Calculated properties

With r2SCAN+rVV10, we obtain for Tl2Np2PuS6 (C2/m) a mean net atomic charge of Tl from Bader analysis of 0.62 e, a mean net atomic charge of Np from Bader analysis of 1.93 e, a mean net atomic charge of Pu from Bader analysis of 1.86 e and a mean net atomic charge of S from Bader analysis of -1.16 e.